We ran r²SCAN on CuGa3La2Ni4 (P-4m2, #115) and found that its small-sphere absorption in water over the 400–700 nm range is 20 μm²/μm³ and its small-sphere absorption in water over the 700–1350 nm range is 5.5 μm²/μm³.

When CaPtSc (P4/nmm, #129) is calculated with r²SCAN, the small-sphere absorption in water over the 400–700 nm range is 30 μm²/μm³ and the small-sphere absorption in water over the 700–1350 nm range is 6.8 μm²/μm³.

We ran r²SCAN on Ca2P3Pt7Zr (I-4m2, #119) and found that its small-sphere absorption in water over the 400–700 nm range is 15 μm²/μm³ and its small-sphere absorption in water over the 700–1350 nm range is 4.4 μm²/μm³.

When BiZr7 (Fm-3m, #225) is calculated with r²SCAN, the small-sphere absorption in water over the 400–700 nm range is 14 μm²/μm³ and the small-sphere absorption in water over the 700–1350 nm range is 5.7 μm²/μm³.

When Bi2CsPbTl (I-4m2, #119) is calculated with r2SCAN+rVV10, the small-sphere absorption in water over the 400–700 nm range is 13 μm²/μm³ and the small-sphere absorption in water over the 700–1350 nm range is 5.5 μm²/μm³.

When HfZrAuN (Cmcm) is calculated with r²SCAN, the small-sphere absorption in water over the 400–700 nm range is 17 μm²/μm³ and the small-sphere absorption in water over the 700–1350 nm range is 4.5 μm²/μm³.

When LaPtAg (Pmma) is calculated with r²SCAN, the small-sphere absorption in water over the 400–700 nm range is 18 μm²/μm³ and the small-sphere absorption in water over the 700–1350 nm range is 7.5 μm²/μm³.

When PtSSe2Y4 (P2/m, #10) is calculated with r²SCAN, the small-sphere absorption in water over the 400–700 nm range is 19 μm²/μm³ and the small-sphere absorption in water over the 700–1350 nm range is 15 μm²/μm³.